DFT results

## alpha-quartz silicon dioxide (space group P3221, trigonal), pair made of a N-on-O substitution and a F interstitial, charge +1, spin 1/2, about C1 symmetry, nucleus: O with 2 Si at 1.58 to 1.63 Å, 2.73 Å from the atom with the most spin
DD-PBE0 on HSE06 geometries results
isotropic ¹⁷O hyperfine constant A_iso: -1.43 MHz
oxygen-17 anisotropic hyperfine constant b, defined by A∥ = a + 2b: -3.56 MHz
¹⁷O quadrupolar coupling constant C_Q: -5.48 MHz
net unpaired spin inside the atomic Voronoi polyhedron: 0.017 electrons

## monoclinic HfO2 (space group P21/c), interstitial H next to interstitial N, charge -1, spin 1/2, about C1 symmetry, nucleus: O with 3 Hf at 2.03 to 2.06 Å, 4.36 Å from the atom with the most spin
r²SCAN on HSE06 geometries results
remark: this charge is never the stable one; in a test radical the isotropic part was over 25% off the all-electron value
isotropic ¹⁷O hyperfine constant A_iso: -11.4 MHz
oxygen-17 anisotropic hyperfine constant b, defined by A∥ = a + 2b: -4.33 MHz